DFT results

Compound & Symmetry & Case & Theory & Result \\
\hline
MnNi2In3 & P4/mmm & - & PBEsol & volume 15.5 Å³ per atom \\
FePd$_{2}$Au & P4/mmm & uud state & r2SCAN & net magnetic moment 0.33 μB per atom \\
Sn6SSeTe4 & P-3m1, No. 164 & - & PBEsol & formation energy -0.34 eV per atom \\
Ga3B2Sb5 & I-4m2 & - & HSE06 & calculated band gap 0.51 eV \\